Computed values

[r2SCAN+rVV10] NiFeSe2 [Pmma]: E_f = -0.29 eV/atom
[DFT (r2SCAN)] LiTlF4 [I41/a]: cell volume per atom = 11.8 A^3/atom
[DFT (r2SCAN)] YAsO₃ [No. 62]: E_f = -2.59 eV/atom
[r2SCAN+rVV10] VCaLiO₄ [No. 9]: cell volume per atom = 12.2 A^3/atom
[rev-vdW-DF2] GeCl₂ [No. 62]: E_f = -0.95 eV/atom
[r2SCAN+U+rVV10] VO [No. 156]: max. atomic moment = 2.17 μB, J_s = 0.00 T, FM stabilisation energy against the most favourable competing order = -310 meV per magnetic atom
[DFT (r2SCAN)] Os₃GdB₂ [No. 191]: net magnetization = 1.12 μ_B/atom
[r2SCAN+U+rVV10] CrMn₂BrCl₅ [No. 31]: largest altermagnetic band splitting = 0.28 eV, mean altermagnetic spin-splitting energy ⟨ΔE⟩ = 0.122 eV